DFT (PBE) run on ScCu2InO4 (space group P2/m), neutral O interstitial, 32-atom cell finished: total spin magnetic moment of the cell = 2 μ_B, maximum local spin moment = 0.409 μ_B
MACE-MPA-0+D3(BJ) (machine-learned potential) run on K2Au2GeSe4 (space group Fddd) finished: ΔE_f = -0.6 eV atom⁻¹
DFT (PBEsol) run on HfTiGeSi3 (space group C2), neutral boron interstitial defect, cell size N_atoms = 36 finished: largest host-atom relaxation distance = 0.307 Å
DFT (PBEsol) run on Cd3HgZnTe5 (space group Cm) finished: theoretical E_g (direct) = 0.386 eV
MS2 run on Ge3C (space group P-4m2) finished: density of states N(E) averaged over approximately E_F ± 0.4 eV = 0.106 states/eV per atom
DFT (PBE) run on CuAl2-type CrSb2(101) surface (space group I4/mcm), 10.8 Å thick film finished: work function φ = 4.3 eV
DFT (PBE) run on Y2In (space group P63/mmc) finished: density of states N(E) averaged over approximately E_F ± 0.2 eV = 1.335 states/eV per atom
DFT-LDA run on In2TeSe (space group Cm), sheet, 1 layer (remark: doubtful) finished: direction-averaged hole mass m_h (harmonic mean) = 4.593 m0
DFT (PBEsol) run on Mg3ZnO4(11-20) surface (space group R-3m), 6.0 Å thick film finished: surface energy γ = 2.1 J/m²
MACE-MPA-0 (machine-learned potential) run on Si3C2Ge (space group I-4m2) finished: bulk modulus B = 144 GPa
r²SCAN+D3(BJ)-ATM+SOC run on Hf4N3 (space group I4/mmm) finished: density of states N(E) averaged over approximately E_F ± 0.4 eV = 0.417 states/eV per atom
r2SCAN meta-GGA run on HfZrTiN3 (space group P3m1), neutral zirconium vacancy defect, cell size N_atoms = 24 finished: average nearest-neighbor outward relaxation at the defect site = 0.060 Å, largest host-atom relaxation distance = 0.123 Å